| Formula | Symmetry | System | Theory | Remark | Result |
|---|---|---|---|---|---|
| zinc-blende GaSb | F-43m | interstitial H, in the growth that favours it most | r²SCAN+rVV10 with HSE06 band edges | - | E_form (EF at midgap) 2.00 eV |
| Ca2LaNbO6 | Pc | La on Ca's site, site 2a at 0 0.19 0 | r²SCAN with HSE06 band edges | further charges may be stable | unpaired electron count at charge +1 0.00; unpaired electron count at charge 0 1 |
| stannite CuZn2GaSe4 | I-42m | Si on Ga's site, in the growth that favours it most | r²SCAN with HSE06 band edges | - | defect formation energy at the valence band maximum (q = +1) -0.37 eV; defect formation energy at the valence band maximum (q = 0) 1.42 eV; defect formation energy at the valence band maximum (q = -1) 3.46 eV |
| Cd1 O5 Zn4 | I-4m2 | - | DFT-r2SCAN | - | E above hull 38 meV/atom; atomisation energy per atom 3.64 eV atom⁻¹; theoretical density 5.99 g/cm³ |
| Se2 Sr1 Te1 | Pm | H interstitial (H_{i}) | DFT-HSE06 | - | transition level ε(+/0) measured from the VBM 0.94 eV; transition level ε(+/0) measured down from the CBM 0.00 eV |
| (11-20) Bi2 Ni1 O6 Ti1 surface | R3 | top layer 2 O, then O, from the bulk band edges | DFT-HSE06 | - | ionization energy 7.24 eV |
| zinc-blende InAs | F-43m | neutral As vacancy, As-rich | r²SCAN+rVV10 | - | ΔEf 2.66 eV |
| Ag2 B1 In1 S4 | I-4 | antisite S on the In sublattice (S_{In}), in the growth environment that most promotes this defect | r²SCAN with HSE06 band edges | further charges may be stable | E_form (EF at midgap) 1.80 eV |
| (100) As1 P4 Y1 surface | P2_1/m | top layer Y, then As, from the bulk band edges | DFT-HSE06 | - | electron affinity 4.53 eV |
| Ca3 O4 Sr1 | Pm-3m | electron self-trapping | DFT-r2SCAN | no self-trapped carrier was found | EST 0.00 eV |
| Ba1 H3 Na1 Pd1 | P6_3/mmc | vacant H site (Vac_{H}) | r²SCAN with HSE06 band edges | - | 0–0 transition energy for hole capture starting from charge state 0 1.32 eV; Franck–Condon relaxation energy on hole trapping by the 0 charge state 0.51 eV; ⟨ħω⟩ (h⁺ capture, initial q = 0) 45 meV; HR factor S, lower limit (h⁺ capture, charge state 0) 11.3; classical barrier for nonradiative hole capture in charge state 0 0.32 eV; vertical emission energy for radiative hole capture by the 0 state 0.81 eV |
| (110) defect chalcopyrite cadmium gallium telluride surface | - | top layer half a layer of CdGa, then Te, from the bulk band edges | DFT-HSE06 | - | electron affinity 3.63 eV |
| S1 Se1 Zn2 | P3m1 | native Se interstitial (Se_{i}) | r²SCAN with HSE06 band edges | - | transition level ε(+/0) measured from the VBM 0.48 eV; transition level ε(+/0) measured down from the CBM 2.18 eV; transition level ε(0/2−) measured from the VBM 2.43 eV; transition level ε(0/2−) measured down from the CBM 0.23 eV |
| Bi2 Mg1 Se4 | R-3m | Al at the Mg position (Al_{Mg}), in the growth environment that most promotes this defect | r²SCAN+rVV10 with HSE06 band edges | - | E_form (EF at midgap) 0.47 eV |
| α-AgF2 | Pbca | (100) surface, ending in half a plane of F over half a plane of Ag, F, half a plane of F and Ag | DFT-r2SCAN | - | surface formation energy 0.59 J m⁻² |
| Ag2AlGaO4 | No. 164 | substitutional Dy on the Ag site | r²SCAN with HSE06 band edges | further charges may be stable | emission linewidth at 300 K for hole capture by the +1 charge state 0.36 eV |
| F2 O3 W1 Zn1 | Cmcm | antisite W on the Zn sublattice (W_{Zn}) | DD-RSH-CAM | further charges may be stable | transition level ε(+/0) measured from the VBM 5.66 eV; transition level ε(+/0) measured down from the CBM 1.14 eV |
| aluminum nitride (AlN) | - | H-vacancy pair (H_{i}–Vac_{N}) | PBE0 | - | transition level ε(0/−) measured from the VBM 5.14 eV; transition level ε(−/2−) measured from the VBM 5.65 eV |
| strontium zirconium selenide (SrZrSe3) | Pnma | (001) facet, top layer Se, then Sr, from the bulk band edges | r²SCAN+rVV10 | - | ionization energy 4.83 eV |
| Li2W2O7 | P-1 | interstitial O | r²SCAN with HSE06 band edges | - | unpaired electron count at charge +2 2; unpaired electron count at charge +1 1; unpaired electron count at charge 0 0.00; unpaired electron count at charge -2 0.00 |
| Ag1 La3 S7 Si1 | P6_3 | antisite Ag on the La sublattice (Ag_{La}) | r²SCAN with HSE06 band edges | - | transition level ε(−/2−) measured from the VBM 1.08 eV; transition level ε(−/2−) measured down from the CBM 1.72 eV |
| monoclinic hafnia | - | vacancy-Ti pair (Vac_{Hf}–Ti_{Hf}) | DFT-HSE06 | some electrons of Ti_Hf–v_Hf(-5) may be the host's own; Ti_Hf–v_Hf(-5) may not be converged; Ti_Hf–v_Hf can rearrange into a lower defect; shallow levels aren't counted | lowest stable charge state q_min -5 e |
| alpha-aluminum oxide | - | N-Ca pair (N_{O}–Ca_{Al}) | DFT-HSE06 | - | metastable transition level ε(+/0) measured from the VBM 1.49 eV; metastable transition level ε(+/0) measured down from the CBM 6.62 eV |
| potassium fluorohafnate (K2HfF6) | Fm-3m | (110) facet, top layer 2 F, then K2HfF2, from the bulk band edges | DFT-r2SCAN | - | ionization energy 9.35 eV |